Calculations on interstitial N at the 90° Shockley partial in Si (Fd-3m) (Burgers vector 1/6⟨112⟩, line along ⟨110⟩, glide plane (111), core structure: glide set, with the single-period reconstruction, one defect per 15.4 Å of line) with r2SCAN meta-GGA (remark: this method missed its lab check) yield a dislocation binding energy of the defect with charge 0, positive if attractive of 2.25 eV, a dislocation binding energy of the defect with charge +1, positive if attractive of 2.00 eV and a dislocation binding energy of the defect with charge -1, positive if attractive of 2.39 eV.

Calculations on gaseous Sn(NH2)4 (name: tetraamidotin) with B2GP-PLYP-D3(BJ)//ωB97X-D3(BJ) (remark: not checked against measurements) yield a vertical ionization potential of 9.10 eV, a first adiabatic ionization energy of 8.39 eV, an adiabatic electron affinity of 0.03 eV and a vertical electron detachment energy of the anion of 1.35 eV.

With r²SCAN+rVV10, we obtain for monoclinic (P21/c) Hf0.5Zr0.5O2 with Ca on 3.12% of the cation sites and compensating vacancies on 1.56% of the O sites (clamped to the polar phase's (001) plane at +3% biaxial strain, in its own lowest orientation, one quasi-random Zr16Hf15CaO63 cell) a lattice angle β of 99.6 deg, a unit-cell volume per cation site of 35.38 Å3 and a σin-plane, mean (+ tensile, − compressive) of 3.6 GPa.

With r²SCAN-D4//PBE0-D3(BJ), we obtain for the gas-phase reaction GaF3 + NH3 → GaF2(NH2) + HF (remark: not checked against measurements) a ΔH_298K for the reaction of 23.0 kJ mol⁻¹.

With HISS, we obtain for a vacant N site close to the coherent, pseudomorphic Al0.25Ga0.75N/GaN(0001) interface (6.2 Å into the GaN from interface 2, the N face, (000-1), of GaN against Al0.25Ga0.75N, at a site bonded to 4 Ga) (remark: one site in one model; shallow levels aren't counted) an equilibrium charge state with EF = E_VBM of GaN of 3 e and a q(EF = E_CBM), GaN of -1 e.

Calculations on the reaction Ru(EtCp)(C7H8)* + H2 → RuH(C7H8)* + EtCpH on Cu2O(100) with 5.6 bridging OH per nm² (a model of copper's native oxide), carrying the product of Ru(EtCp)2 → C14H17Ru* + H* (by C-H scission, and then H2O leaves to the gas, taking the surface's OH with it) (1.43 nm² cell, gas at 10 Pa) with transition-state theory on rev-vdW-DF2//r²SCAN+rVV10 (remark: not checked against measurements; the precursor's own reaction is doubtful; the reference surface relaxed to a lower form; the surface rearranged as it relaxed) yield an Arrhenius Ea of the reaction from the adsorbed state at 250 °C of 1.76 eV, a common logarithm of the forward reaction rate coefficient (per second, from the adsorbed state) at 250 °C of -5.9, a log10 of the back-reaction rate constant in s⁻¹ at 250 °C of 12.8, an Arrhenius desorption energy E_des of the gaseous product, T = 250 °C of 0.76 eV, a decadic logarithm of the rate constant for release of the gaseous product from the surface in s⁻¹ at 250 °C of 11.3 and a lg of the reactive collision probability at the surface at 250 °C of -20.4.

With detailed balance with unit sticking on r²SCAN+rVV10//rev-vdW-DF2, we obtain for surface-bound MoI4 on silicon-terminated Mo5Si3(110) (remark: the same calculation in rev-vdW-DF2 missed its lab check on binding energies; some starts fell apart, so it may be short-lived) a lg(k_des/s⁻¹) at T = 200 °C of -17.7, a lg(k_des/s⁻¹) at T = 300 °C of -11.4 and a lg(k_des/s⁻¹) at T = 400 °C of -7.0.

Calculations on orthorhombic Pca2_1 ZrO2 with Al and Ga on 6.25% and 6.25% of the cation sites and compensating V_O on 3.12% of the O sites (stress-free, one quasi-random Zr28Al2Ga2O62 cell, single domain, axis 1 the long one and 3 along the polarization as counted from fluorite) with DFT (PBEsol) (remark: not checked against measurements; the polar phase is strongly distorted) yield a piezoelectric coefficient d33 of -2.4 pm/V, a piezoelectric coefficient d31 of 2.3 pm/V, a piezoelectric coefficient d32 of -4.0 pm/V, a piezoelectric coefficient d15 of -1.7 pm/V, a piezoelectric coefficient d24 of 17.8 pm/V and an effective thin-film piezoelectric constant d33,f, clamped in plane, along c of -3.49 pm/V.

With rev-vdW-DF2, we obtain for Ta(CH3)(NH2)Cl2* → Ta(NH2)Cl2* + CH3* on the N-terminated ε-TaN(10-11) surface (remark: the barrier may be too low, as DFT didn't follow the whole path) a d(Ta–C) at the transition state for the bond being cleaved of 3.04 Å, an absolute value of the transition-state imaginary frequency, frozen slab of 113 cm^-1, a total net Bader charge of the adsorbed species in the TS geometry of -0.41 e and a zero-point vibrational energy correction to the forward reaction barrier of -0.03 eV.

With rev-vdW-DF2, we obtain for Hdmap adsorbed on Al-terminated θ-CuAl2(001) (Hdmap: 1-dimethylamino-2-propanol) (remark: this method missed its lab check on binding energies) a harmonic-oscillator adsorption free energy at 10 Pa, 200 °C of 0.19 eV, a harmonic-oscillator adsorption free energy at 10 Pa, 300 °C of 0.49 eV and a harmonic-oscillator adsorption free energy at 10 Pa, 400 °C of 0.78 eV.

Calculations on gaseous ZrCpMe2⁻ (singlet, anion of: (cyclopentadienyl)dimethylzirconium) with B2GP-PLYP-D3(BJ)//ωB97X-D3(BJ) (remark: a ground state's spin is unsure) yield a ΔE(singlet → triplet) excluding zero-point energy of 0.09 eV.

With rev-vdW-DF2//r²SCAN+rVV10, we obtain for the reaction Br(g) → Br(surface) on RuAl(110) + 4.0 Br/nm² (adsorbed on the bare surface) (1.00 nm² cell) (remark: r2SCAN+rVV10 missed its lab check; r2SCAN+rVV10's magnetism here may be an artefact) a coverage-averaged reaction energy, 0 → this coverage of -3.39 eV.

With r²SCAN+rVV10, we obtain for the reaction Si2Cl6 → SiCl3* + SiCl3* (dissociative adsorption; SiCl3 = trichlorosilyl) on bare β-Si3N4(0001) (1.50 nm² cell) a ΔZPE (adsorbed reactants → transition state) of -0.03 eV, a zero-point energy correction to the transition-state energy relative to the separated reactants of 0.02 eV and a vibrational zero-point contribution to the adsorption energy ΔE_ads in the pre-reaction complex of 0.06 eV.

With PBEsol on rescaled r²SCAN geometries, we obtain for hydrogen trapped by the osmium vacancy in cubic AlOs (Pm-3m) (H next to 1 Os and 4 Al) (remark: not checked against measurements) a vacancy trapping energy of interstitial hydrogen neglecting zero-point energy (positive when trapping is favorable) of 0.80 eV and a vacancy trap binding energy for the hydrogen interstitial (attraction positive, r2SCAN ZPVE included) of 0.85 eV.

With r²SCAN+rVV10, we obtain for SiH2I2 adsorbed on a full inhibitor layer of butanethiol (bound by BuSH → C4H9S* + ½ H2; 6.1 per nm²) on bare Cu(111) (1.48 nm² cell) (remark: not checked against measurements) an energy of molecular adsorption, with negative values meaning bound of -0.29 eV.

With r²SCAN ΔSCF, we obtain for oxygen-site nitrogen paired with indium-site germanium in c-indium oxide (charge 0, on the In site with 6 O at 2.18 Å, atom: In with 1 N at 2.15 Å and 5 O at 2.15 to 2.26 Å, 2.1 Å from the defect) (remark: such values missed their lab check, which had only other elements) an In 3d XPS chemical shift vs. the equivalent site in the defect-free crystal of -0.27 eV, an In 3d BE shift referenced to the mean over In sites in the pristine host of -0.26 eV, an initial-state In 3d binding-energy shift with respect to the corresponding site in the pristine crystal of -0.16 eV and a core-hole screening component of the indium 3d XPS chemical shift vs. the same crystallographic site in the defect-free crystal of -0.11 eV.

Calculations on an O atom (in OH; bonded to H, and to 2 Al and Ni of the surface; one of 2 alike) of reacted H2O2 (split into 2 × OH (on Al and Ni)) on bare NiAl(110) (coverage 1.08 per nm²) with r²SCAN+rVV10 (remark: other products may be lower) yield an O–H bond length of 0.97 Å, a distance from O to the nearest surface Al atom of 1.92 Å, a maximum O–Al bond distance to the substrate of 1.97 Å, an oxygen–nickel bond distance to the surface of 2.12 Å and a height relative to the topmost heavy atom of the surface before adsorption of 1.2 Å.

With r2SCAN meta-GGA, we obtain for a Zn atom (bonded to 4 O; 3.29 Å from the defect) at an O vacancy (charge 0; the missing O was bonded to 2 In and 2 Ga; nearest metals In at 1.6 Å, Ga at 2.0 Å, Ga at 2.4 Å, In at 2.6 Å and Zn at 2.9 Å) in amorphous InGaZnO4 (remark: such values missed their lab check; a learned potential made the glass) a nuclear quadrupole coupling constant C_Q of ⁶⁷Zn of -16.6 MHz and a quadrupolar asymmetry parameter ηQ of 0.18.

With r²SCAN+rVV10, we obtain for a coherently strained Ag film on clean W-terminated WC(0001) (2 monolayers) a vacuum level relative to the Fermi level of 4.32 eV, a shortest distance between the first layer and substrate W atoms of 2.88 Å, a first-layer Bader charge per atom of -0.17 e, an unsigned Hirshfeld spin moment per atom in the outermost layer of 0.00 Bohr magnetons and a d-band center of the top layer relative to the Fermi level of -4.48 eV.

With HSE06 band edges on the r²SCAN+rVV10 line-up, we obtain for a RuAl(110)/FE-ZrO2(001) (Pca2_1)/RuAl(110) junction at zero bias (short circuit) (8 cation planes thick, CsCl-type RuAl strained to fit the film, abrupt single-domain model, polarization counted from cubic fluorite) (remark: this method missed its lab check) an electron Schottky barrier height with polarization pointing away from the interface of 2.01 eV, an EC − EF at the interface that the polarisation points towards of 2.19 eV, a hole Schottky barrier height with polarization pointing away from the interface of 3.54 eV and a φBp at the interface where P points from the film into the electrode of 3.36 eV.

Calculations on a two-atom system of uncharged Pd and Pb in free space (lowest electronic state found, relative to the separate atoms) with scalar-relativistic PBE0 (remark: not checked against measurements; lacks spin-orbit coupling, which matters here) yield an interaction energy at a separation of 1.2 Å of 134.1 eV, an interaction energy at a separation of 1.3 Å of 87.11 eV, an interaction energy at a separation of 1.4 Å of 56.15 eV, an interaction energy at a separation of 1.5 Å of 35.63 eV, an interaction energy at a separation of 1.6 Å of 22.11 eV and an interaction energy at a separation of 1.8 Å of 7.155 eV.

With scalar-relativistic r²SCAN, we obtain for an isolated pair of neutral Cr atoms (lowest electronic state found, relative to the separate atoms) (remark: not checked against measurements) an interaction energy at a separation of 1.1 Å of 25.36 eV, an interaction energy at a separation of 1.2 Å of 12.62 eV, an interaction energy at a separation of 1.3 Å of 5.719 eV, an interaction energy at a separation of 1.4 Å of 2.372 eV, an interaction energy at a separation of 1.5 Å of 0.841 eV and an interaction energy at a separation of 1.6 Å of 0.123 eV.

With r²SCAN+rVV10, we obtain for a loss peak (mostly the scissor of NH2 bonded to Al) in the infrared difference spectrum (after less before, reacting groups only, field normal to the surface, 20 cm-1 line width) of the step N-H* + SiMe3(NMe2) → N-SiMe3* + HNMe2 on AlN(10-10) with all Al on-top sites singly occupied by NH2 and all N on-top sites by H (0.9 nm² cell) (remark: the product may have lower forms) a harmonic frequency ω of 1563 cm^-1.

With RPBE//rev-vdW-DF2, we obtain for the reaction CH3CHCH3* → CH3CCH3* + H* on Al-terminated Al3Ti(110) (remark: not checked against measurements) a reaction energy E_rxn, non-interacting separate adsorbates of 0.68 eV.